## O_i in amorphous InGaZnO₄ with a low mass density of 5.53 g/cm³, site hosting a peroxide anion at net defect charge 0, cation–O distances 1.91 Å (Ga) and 2.02 Å (Zn) for one atom, 1.90 Å (Zn) and 2.20 Å (In) for the other
r2SCAN results
remark: a learned potential made the glass; not checked against measurements, and a related check on crystals missed; a single hole may be bound too weakly; one site in one model; includes a lasting rearrangement of the glass; a lower form of another sort isn't counted
(0/-) acceptor level below the conduction band: 0.85 eV
(-/2-) double acceptor level below the conduction band: 1.30 eV
(0/-) acceptor level above the valence band: 0.61 eV
(-/2-) double acceptor level above the valence band: 0.16 eV

## α-ThSi2-type LaSi₂ (I4₁/amd, no. 141)
PBEsol results
remark: not checked against measurements
resistivity–mean free path product for transport along a, constant-λ approximation: 12.2 ×10⁻¹⁶ Ω m²
(ρ₀λ)_c, constant mean free path: 11.5 ×10⁻¹⁶ Ω m²
orientation-averaged ρ₀λ figure of merit in the constant-mean-free-path approximation: 11.9 ×10⁻¹⁶ Ω m²

## B3 AlP, substitutional F impurity at the P site (F_P), charge state 0, off-center F resembling a vacancy-interstitial pair, defect density 1e20 cm⁻³
HSE06 (partly with r2SCAN force constants) + T-matrix and Boltzmann transport results
remark: the same calculation in r2SCAN missed its lab check
average rate of phonon scattering by defects at 1 THz: 0.30 ns⁻¹
average rate of phonon scattering by defects at 1.5 THz: 2.0 ns⁻¹
average rate of phonon scattering by defects at 2 THz: 10 ns⁻¹
average rate of phonon scattering by defects at 3 THz: 120 ns⁻¹
average rate of phonon scattering by defects at 4 THz: 94 ns⁻¹
average rate of phonon scattering by defects at 6 THz: 140 ns⁻¹

## amorphous SiO₂ with a surface F density of 4.1 nm⁻², inhibitor layer of aniline (bound by aniline + F* → C6H6N* + HF), supercell area of 1.45 nm²
optB88-vdW//r2SCAN+rVV10 results
remark: r2SCAN+rVV10 missed its lab check on layers' densities and losses; one patch of a glass that a learned potential made; the full layer is unfavourable at 200 °C and 100 Pa; the slab has a lower form; this layer may not form
θ_sat, until sites run out or further molecules gain over 0.5 eV less than the first: 4.1 molecules per nm²

## interstitially incorporated O₂ molecule in amorphous indium-gallium oxide (In:Ga molar ratio of 1:2), void-adjacent site where it sits as triplet O₂ in charge state 0, neither O bonded to a metal
DD-PBE0 results
remark: a learned potential made the glass; not checked against measurements, and a related check on crystals missed; one site in one model
(0/-) acceptor level below the conduction band: 0.94 eV

## Si-O bond-breaking step in wet etching of SiO₂ (modeled by the Si(OH)₂F-OSiH₃ cluster) by liquid water, associative pathway in pure water, 3 extra explicit H2O
ωB97M-V/SMD//B3LYP-D4 results
remark: this method missed its lab check
electronic energy of the pre-reaction complex with respect to the separated reactants: -45.5 kJ mol⁻¹
electronic energy of the first transition state (Si-O bond formation) relative to the separated reactants: -22.6 kJ mol⁻¹
ΔE_elec of the first intermediate (adduct) vs. separated reactants: -27.6 kJ mol⁻¹
electronic energy of TS2 (H transfer) relative to the separated reactants: -12.5 kJ mol⁻¹
electronic energy ΔE of intermediate 2 (adduct) referenced to the free reactants: -14.5 kJ mol⁻¹
ΔE(TS3, H transfer) relative to isolated reactants: -4.3 kJ mol⁻¹

## Si(100)-(2×1):H with H–Si–Si–H dimers, F atom (in C4F5; bonded to C; F-C 1.31 Å; one of 4 alike) of reacted hexafluorobutadiene (split into C4F5 (on Si) and F (on Si)), areal coverage of 0.85 per square nanometer
HSE06 ΔSCF on r2SCAN+rVV10 geometries results
remark: not checked against measurements; other products may be lower
ΔE_b(F 1s) relative to the C-bound F site in an isolated C₄F₆ molecule (1.31 Å from its non-H neighbor): -1.97 eV

## TiN(001)–amorphous ZrO₂–TiN(001) junction with O added at an areal density of 5.2 nm⁻², O atom (bonded to 4 Zr at 2.06 to 2.53 Å; 4.1 Å into the amorphous ZrO2 from the electrode's outer plane) in a stack
r2SCAN ΔSCF results
remark: atoms' shifts narrowly missed their lab check; one small model of the interface; the oxide's binding energies are probably too high
O 1s BE (vs. E_F, calibrated to one measured line): 530.21 eV